{"compound": "RuAl (CsCl prototype), Σ3 (112)[1-10] symmetric tilt grain boundary, W on Ru site", "system": "substituting on the most open Ru site, one solute atom per 0.87 nm²", "method": "r2SCAN meta-GGA", "remark": "not checked against measurements; the host has moments that may be an artifact", "bulk-to-segregation-site energy difference for the solute, substitutional in bulk RuAl as reference (negative = exothermic segregation) [eV]": 0.14}